{"compound": "wurtzite GaN co-doped with Zn (8.33% of cation sites) and Hf (8.33% of cation sites)", "system": "(0001) epitaxial film, +2% biaxial strain, alloy modeled by one Ga40Zn4Hf4N48 SQS", "method": "GGA-PBEsol", "remark": "not checked against measurements", "longitudinal sound speed along c at open circuit [km/s]": 6.86}
{"compound": "wurtzite GaN co-doped with Li (16.7% of cation sites) and Ta (16.7% of cation sites)", "system": "0 GPa, Ga32Li8Ta8N48 quasirandom supercell, single configuration", "method": "r²SCAN", "remark": "not checked against measurements", "longitudinal sound speed along c at open circuit [km/s]": 5.44}